DFT results

[r2SCAN meta-GGA] quartz (SiO2) [No. 154], Pt interstitial, charge +2, atom: Pt with 4 O at 2.00 to 2.20 Å, part of the defect: Bader charge of Pt (ground state) = 0.91 e
[r2SCAN+rVV10] one Pt atom on free-standing pristine monolayer h-BN, where it lands: Bader charge of Pt = -0.10 e, Hirshfeld moment of Pt = 0.00 μB, net spin moment = 0 μB, shortest Pt-N distance = 2.00 Å
[r2SCAN meta-GGA] Pt2Si [I4/mmm]: Bader charge of Pt (on the site beside 4 Si and 6 Pt) = -0.80 e, Bader charge of Si (on the site beside 8 Pt) = 1.59 e
[r2SCAN meta-GGA] WSi2 [No. 139], substitutional Pt on the Si site: Bader charge of Pt = -1.36 e, magnetic moment of Pt = 0.0 μB, relaxation volume = 6.5 Å³, shortest Pt-Si distance = 2.50 Å, shortest Pt-W distance = 2.69 Å
[r2SCAN meta-GGA] monoclinic HfO2(010) between Pt(111) electrodes, Pt atom (bonded to 9 Pt at 2.72 to 2.94 Å; in the electrode's outer plane) in a stack (remark: one small model of the interface): Bader charge of Pt (ground state) = -0.16 e
[r2SCAN meta-GGA] TaSi2 [No. 180], Pt(i) diffusion: Bader charge of Pt (in the lowest state) = -3.06 e, magnetic moment of Pt (in the lowest state) = 0.0 μB, relaxation volume (in the lowest state) = 26.8 Å³, shortest Pt-Si distance (in the lowest state) = 2.22 Å, shortest Pt-Ta distance (in the lowest state) = 2.74 Å
[r2SCAN meta-GGA] ZrN [Fm-3m], Pt on Zr's site at the coherent twin boundary through the cations on (111): Bader charge of Pt (on the site nearest the fault plane) = -0.23 e, distance from Pt to its nearest atom (on the site nearest the fault plane) = 2.194 Å, Bader charge of Pt (far from the fault) = -0.15 e, distance from Pt to its nearest atom (far from the fault) = 2.066 Å, relaxation volume (far from the fault) = 5.2 Å³
[r2SCAN meta-GGA] Pt on W's site in amorphous WN, mean over sites (remark: a learned potential made the glass): Bader charge of Pt = -0.08 e, Bader volume of Pt = 17.6 Å³, magnetic moment of Pt = 0.0 μB, distance from Pt to its nearest atom = 2.07 Å
[r2SCAN+rVV10] single Pt atom on freestanding 1H-MoTe2 monolayer with an Te divacancy formed by removing the top and bottom Te atoms of one column, at the site where it adsorbs: Bader charge of Pt = -0.54 e, Hirshfeld moment of Pt = 0.00 μB, net spin moment = 0 μB, shortest Pt-Mo distance = 2.64 Å
[r2SCAN meta-GGA] Cu [No. 225], Pt substituting for Cu at an intrinsic stacking fault (ISF) on (111): Bader charge of Pt (on the site nearest the fault plane) = -0.74 e, distance from Pt to its nearest atom (on the site nearest the fault plane) = 2.57 Å, Bader charge of Pt (far from the fault) = -0.74 e, distance from Pt to its nearest atom (far from the fault) = 2.569 Å, relaxation volume (far from the fault) = 4.9 Å³
[r2SCAN meta-GGA] TiAlN2 [No. 141], Pt diffusion via vacancies, ordered compound, not a random alloy, X_N–V_N pair (X = migrating atom): Bader charge of Pt (at the transition state) = -1.64 e, magnetic moment of Pt (at the transition state) = 0.0 μB, relaxation volume (at the transition state) = 21.1 Å³, shortest Pt-Al distance (at the transition state) = 2.28 Å, shortest Pt-Ti distance (at the transition state) = 2.35 Å, shortest Pt-N distance (at the transition state) = 2.65 Å
[r2SCAN meta-GGA] Ru [No. 194], substitutional Pt on the Ru site at the maximum of the generalized stacking fault energy (GSFE) curve for 1/3[1-100] slip on the (0001) plane: Bader charge of Pt (on the site nearest the fault plane) = -0.58 e, distance from Pt to its nearest atom (on the site nearest the fault plane) = 2.672 Å, Bader charge of Pt (far from the fault) = -0.56 e, distance from Pt to its nearest atom (far from the fault) = 2.673 Å, relaxation volume (far from the fault) = 1.5 Å³